Computed values

According to r²SCAN, Zn23Gd6 in No. 225 has an energy of formation of -0.3 eV per atom.
According to r²SCAN, YFe5Al7 in Imm2 has an energy of formation of -0.4 eV per atom.
At the r²SCAN+U level, MoNpBi2O8 in No. 12 shows an energy of formation of -2.0 eV per atom.
At the r²SCAN level, InPd5Mn2 in No. 55 shows an energy of formation of -0.5 eV per atom.
According to r²SCAN+rVV10, C8H21NO3Se in No. 2 has an energy of formation of -0.3 eV per atom.
At the r²SCAN+rVV10 level, C18H15CrNO3 in P-1 shows an energy of formation of -0.1 eV per atom.
At the r²SCAN level, ZrP2S6 in P42/m shows an energy of formation of -0.8 eV per atom.
At the r²SCAN level, Pt7Ni4Ti in No. 2 shows an energy of formation of -0.3 eV per atom.